compound, case, functional, remark, reaction entropy at 298 K and 1 bar [J/(mol K)], zero-point contribution to the reaction enthalpy [kJ/mol]
gas-phase reaction WF6 + cyclo[NHSiH2NHSiH2] → W(NHSiH2NHSiH2F)F5, second reactant: a molecular model of a silazane ring of two Si; surface modeled: silicon nitride, ωB97X-D3(BJ), a structure keeps a stray imaginary mode, -129.6, 5.6
Ir(CH2CHCH2)(CO)3 + N2H4 → Ir(NH2NH)(CO)3 + CH3CHCH2 (gas-phase protonolysis), -, ωB97X-D3(BJ), -, 30.0, -4.0
the gas-phase protolysis RhCl(PF3)2 + HI → RhI(PF3)2 + HCl, -, ωB97X-D3(BJ), -, -7.2, 2.2
metathesis reaction PtF6 + AlH3 → PtHF5 + AlH2F in the gas phase, -, ωB97X-D3(BJ), "a species has a lower, rearranged form", 54.0, 4.0
metathesis reaction RuF5 + Zn(C2H5)2 → Ru(C2H5)F4 + Zn(C2H5)F in the gas phase, -, ωB97X-D3(BJ), -, 16.2, 2.3
reaction of Ga(CH3)3 with SiH4 to form Ga(SiH3)(CH3)2 and CH4 in the gas phase, -, ωB97X-D3(BJ), -, 12.9, 6.3
gas-phase addition reaction of MoO2I2 with SiH2Cl2 giving MoO(SiH2ClO)ClI2, -, ωB97X-D3(BJ), -, -169.9, 3.7
the gas-phase reaction Ru(C2H5)Cp(CO)2 + SiF(OSiH3)3 → RuCpF(CO)2 + Si(OSiH3)3(CH2CH3), second reactant: a molecular model of a fluoride; surface modeled: silica, ωB97X-D3(BJ), -, 13.1, -3.3
TiBr4 + HI → TiBr3I + HBr (gas-phase protonolysis), -, ωB97X-D3(BJ), -, 9.6, 1.3
SiH2I2 + HI → SiHI3 + H2 (gas-phase protonolysis), -, ωB97X-D3(BJ), -, -32.2, -6.8
gas-phase abstraction Ir(EtCp)(chd) + OH → Ir(cyclo[CH2CHCHCHCHCH])(EtCp) + H2O, "chd: 1,3-cyclohexadiene", ωB97X-D3(BJ), -, 22.7, -4.8
the gas-phase abstraction Al(CH3)2Cl + H → Al(CH3)2 + HCl, -, ωB97X-D3(BJ), -, 34.1, 10.7
the gas-phase reaction WF6 + Si(CH3)(OSiH3)3 → W(CH3)F5 + SiF(OSiH3)3, second reactant: a molecular model of a methyl; surface modeled: a low-k organosilicate, ωB97X-D3(BJ), -, 35.4, -1.3
gas-phase reaction Si(OCH3)3(CH2CH2CH3) + Si(NH2)4 → Si(NH2)(OCH3)2(CH2CH2CH3) + Si(NH2)3(OCH3), second reactant: a molecular model of an amino group; surface modeled: silicon nitride, ωB97X-D3(BJ), -, 37.8, -4.4
gas-phase reaction MoOCl4 + HOSiH2OSiH2OH → MoO(OSiH2OSiH2OH)Cl3 + HCl, second reactant: a molecular model of a pair of neighbouring silanols; surface modeled: silica, ωB97X-D3(BJ), "the new group bends back onto the metal, which a surface may not allow", -53.5, -7.1
gas-phase reaction Al(CH3CH(CH3)O)(CH3)2 + Si(NH2)(OSiH3)3 → Al(NHSi(OSiH3)3)(CH3)2 + CH3CH(CH3)OH, second reactant: a molecular model of an amino group on oxide; surface modeled: silicon oxynitride, ωB97X-D3(BJ), "the pair has a much lower bound form, so the molecule may stay on the site instead; the new group bends back onto the metal, which a surface may not allow", -48.9, 3.9